[DFT-PBEsol] La2PdSi3 in Pmm2, +2% biaxial strain in the (001) plane: D(E) averaged from about 0.2 eV below to about 0.2 eV above EF = 0.438 states/eV per atom, E_strain = 8.437 meV atom⁻¹, average in-plane stress (tensile positive) = 3.114 GPa
[DFT-HSE06] hexagonal Au5Mn in #189, at 3 GPa (remark: without LO-TO splitting): top zone-centre optical mode = 172 cm⁻¹